Calculated properties

crystal  system  theory  remark  ²H quadrupolar coupling constant (C_Q) [MHz]  quadrupolar asymmetry parameter ηQ
amorphous InGaZnO4 of low density (4.75 g/cm³)  H atom (neighbours Ga at 1.64 Å (which has 3 O), In at 1.98 Å (4 O); nearest O at 2.64 and 2.73 Å) at an O vacancy holding two H (charge 0; as two H on metals; the missing O was bonded to 2 In and 1 Ga; nearest metals Ga at 1.7 Å, In at 2.0 Å, In at 2.4 Å, Ga at 3.3 Å and Zn at 3.8 Å)  LAK on r2SCAN geometries  such values missed their lab check, which had only other elements; a learned potential made the glass  0.086  0.03